Within DFT-PBEsol, the (010) surface of Mg8Au3Sn2 (space group Cmmm) (13.7 Å film) is found to have a surface energy of 0.85 J/m².

Within PET-OMat-S+D3(BJ) (machine-learned potential), a neutral vacancy on the Se sublattice (V_Se) (site 3 of 3) in ordered MoS0.5Se1.5 (space group P3m1, trigonal) (relative to the pure elements, supercell of 24 atoms) is found to have a formation energy of 3.11 eV.

A slab model of the (001) surface of BaCaSn (~10 Å thick) was studied in HISS, where its ionization potential equals 2.58 eV.

A neutral vacancy on the Ca sublattice (V_Ca) (4-fold site) in Ca3Pd2 (space group P4/mbm, tetragonal) (simulation box of 30 atoms) was studied in MS0, where its density of states within about 0.4 eV of the Fermi level equals 0.442 states/eV per atom.

A substitutional Sb impurity at the vanadium site (Sb_V) in Se8TaV2W (space group Imm2, orthorhombic) (1 out of 4) was studied in rVV10 (remark: doubtful: the cell isn't fully relaxed), where its density of states within about 0.4 eV of the Fermi level equals 0.563 states/eV per atom, its spin polarisation near the Fermi level equals 3.94 %, its net spin moment of the cell equals 2.717 μB and its largest spin moment on one atom equals 0.961 μB.

Within optB86b-vdW, a slab model of the (110) surface of GeNiTi (approximately 8 Å thick, indexed in the ordered unit cell, with Sn on the outermost Ge sites) is found to have a work function of 4.70 eV.

Within hybrid DFT (HSE06), a substitutional Bi impurity at the S site (Bi_S) (next to 6 Pb) in Pb6S7Sn (space group R-3, rhombohedral) (1 out of 28) is found to have a theoretical gap between filled and empty levels of 0.000 eV.

Au2PdSn4(1 1 0) surface (space group C2/m, monoclinic) (slab thickness = 3.9 Å) was studied in DFT-PBEsol, where its work function equals 4.40 eV.

IrMgScZr (space group F-43m, cubic) was studied in DFT (r2SCAN), where its lattice constant a equals 6.700 Å.

An ultrathin sheet of F2NbS2 (space group P-1, triclinic) (1 layer thick) was studied in PET-MAD-S 1.6+D3(BJ) (machine-learned potential), where its cleavage energy equals 0.32 J/m².

CoCrP(0 1 0) surface (space group Pnma, orthorhombic) (slab thickness = 3.5 Å) was studied in PBEsol+DMFT, where its largest lasting moment of a d shell in the paramagnet equals 3.221 μB and its largest instantaneous moment of a d shell equals 3.531 μB.

Hf8S2SeTe (space group Imm2, orthorhombic) was studied in MS-B86bl (remark: doubtful: it includes the strain energy of another functional's geometry), where its formation energy equals -0.79 eV per atom.

CsCl-type AgLa(1 1 0) surface (space group Pm-3m, cubic) (slab thickness = 15.9 Å) was studied in DFT-PBEsol, where its surface energy equals 0.82 J/m².

Neutral Co on the Si site (Co_Si) (next to 7 Co and 3 Ni) in Co3NiSi2 (space group Pmn21, orthorhombic) (relative to the pure elements, supercell of 24 atoms) was studied in hybrid DFT (HSE06) (remark: doubtful: it includes the strain energy of another functional's geometry), where its formation energy equals 1.01 eV.

The (100) surface of SrAuZn3 (space group I4mm) (4.3 Å film) was studied in r²SCAN+SOC, where its work function equals 3.13 eV.

Ni9InSn2 (space group P4/mmm) was studied in SOGGA, where its density of states within about 0.4 eV of the Fermi level equals 1.066 states/eV per atom, its spin polarisation near the Fermi level equals -8.64 % and its largest spin moment on one atom equals 0.118 μB.

Within DFT (r2SCAN), a substitutional Pb impurity at the Ag site (Pb_Ag) in AgCu2Pt9 (space group P4/mmm, tetragonal) (1 out of 4) is found to have a substitution energy of -0.04 eV.

A neutral vacancy on the Se sublattice (V_Se) (next to 2 Bi and 1 In) in Bi2ClInSe4 (space group C2/m, monoclinic) (simulation box of 24 atoms) was studied in DFT-PBEsol, where its mean outward shift of the defect site's first shell of neighbours equals -0.119 Å and its largest shift of a host atom equals 0.370 Å.

AuPt2(0001) surface (space group P-3m1, trigonal) (slab thickness = 13.9 Å) was studied in DFT-PBEsol, where its work function equals 5.97 eV.

In2NbRh3 (space group P4/mmm, tetragonal) was studied in DFT (LDA), where its theoretical band gap equals 0.00 eV.

Within DFT (r2SCAN), Mg3Zr4(0001) surface (space group P63/m, hexagonal) (slab thickness = 12.4 Å) is found to have a surface energy of 1.33 J/m².

Within r²SCAN+D4, the neutral Ga self-interstitial (Ga_i) in CsGaS3 (space group P21/c, monoclinic) (simulation box of 40 atoms) is found to have a net spin moment of the cell of 1 μB and a largest spin moment on one atom of 0.278 μB.

Within DFT (r2SCAN), CdS2Se2Zn3(0 1 0) surface (space group Cm, monoclinic) (slab thickness = 4.0 Å) is found to have a theoretical band gap of 2.87 eV.

Within mBJ, a substitutional Sb impurity at the Sn site (Sb_Sn) in Bi2CaO6Sn (space group R3, rhombohedral) (1 out of 4) is found to have a theoretical widest gap near the Fermi level of 3.900 eV and a theoretical gap between filled and empty levels of 0.000 eV.

An ultrathin sheet of Pd2S3 (space group Pmmn, orthorhombic) (2-layer stack) was studied in HSE06+D3, where its mean distance to the nearest neighbour equals 2.228 Å, its height between the outermost atoms equals 9.981 Å and its mean spacing of the layers equals 6.435 Å.

A neutral vacancy on the Ir sublattice (V_Ir) (site 1 of 3) in Ir2K3O6 (space group R-3, rhombohedral) (relative to the pure elements, supercell of 44 atoms) was studied in hybrid DFT (HSE06) (remark: doubtful: it includes the strain energy of another functional's geometry), where its formation energy equals 1.12 eV.

Within DFT-PBEsol, a slab model of the (010) surface of Cu5Rh (thickness ~7 Å, Ni replacing the outermost Cu atoms) is found to have a work function of 5.10 eV.

Within PBEsol+SOC, Mo substituting for Te in alpha-TeO2 (space group P41212) (25% Mo) is found to have a net spin moment of the cell of 1.99 μB, a largest spin moment on one atom of 1.509 μB and a largest orbital moment on one atom, in size of 0.069 μB.

Within DFT (LDA), a slab model of the (100) surface of ordered Cs0.6Rb0.4I (approx. thickness: 8 Å, orientation: {211} (parent cubic basis), substitution: Tl for outermost Cs) is found to have an ionization potential of 5.57 eV.

Within DFT (r2SCAN), neutral Ta on the W site (Ta_W) in Mo2TaW (space group P4/mmm, tetragonal) (simulation box of 32 atoms) is found to have a density of states within about 0.4 eV of the Fermi level of 0.463 states/eV per atom.

Within DFT-PBEsol, Ag2CoF6Pd(1 1 0) surface (space group P-1, triclinic) (slab thickness = 6.4 Å) is found to have an ionization potential of 6.75 eV.

Within DFT-PBEsol, a neutral vacancy on the Co sublattice (V_Co) in Co4NaO8Y (space group F-43m, cubic) (simulation box of 28 atoms) (remark: doubtful: a reported test of magnetic order or of stability may not show what is said of it) is found to have a largest shift of a host atom of 1.165 Å.